{"formula": "Pr-Pd-In compound PrPd2In", "sg": "Fm-3m", "xc": "r²SCAN+rVV10, for the best-conducting or the mean polarisation", "remark": "above a zero of ε1 at 2.33 eV that is too damped to count", "lowest plasmon energy for the electric field along the most conductive direction or averaged over directions [eV]": 11.98}
{"formula": "ScTb3BaLi2Te6", "sg": "R3m", "xc": "r²SCAN, for the best-conducting or the mean polarisation", "remark": "above a zero of ε1 at 1.76 eV that is too damped to count", "lowest plasmon energy for the electric field along the most conductive direction or averaged over directions [eV]": 14.08}
{"formula": "scandium tungsten carbide (ScW2C3)", "sg": "P63/mmc", "case": "wavelength: 633, thickness: 10", "xc": "PBEsol, for the best-conducting or the mean polarisation", "remark": "above a zero of ε1 at 1.26 eV that is too damped to count", "lowest plasmon energy for the electric field along the most conductive direction or averaged over directions [eV]": 22.91}
{"formula": "lithium magnesium hafnium nitride (Li3MgHf12N16)", "sg": "Amm2", "xc": "r²SCAN, for the best-conducting or the mean polarisation", "lowest plasmon energy for the electric field along the most conductive direction or averaged over directions [eV]": 2.12}
{"formula": "NdHf3S6", "sg": "Cmcm", "xc": "r²SCAN+rVV10, for the best-conducting or the mean polarisation", "lowest plasmon energy for the electric field along the most conductive direction or averaged over directions [eV]": 1.81}
{"formula": "Ca6Ti3Ta5N14", "sg": "R-3m", "xc": "r²SCAN, for the best-conducting or the mean polarisation", "lowest plasmon energy for the electric field along the most conductive direction or averaged over directions [eV]": 1.95}
{"formula": "magnesium hafnium zirconium nitride (Mg2HfZr3N6)", "sg": "P3m1", "xc": "r²SCAN, for the best-conducting or the mean polarisation", "remark": "above a zero of ε1 at 1.29 eV that is too damped to count", "lowest plasmon energy for the electric field along the most conductive direction or averaged over directions [eV]": 15.05}
{"formula": "rubidium potassium oxide (Rb2K4O)", "sg": "P21/m", "xc": "r²SCAN, for the best-conducting or the mean polarisation", "lowest plasmon energy for the electric field along the most conductive direction or averaged over directions [eV]": 2.92}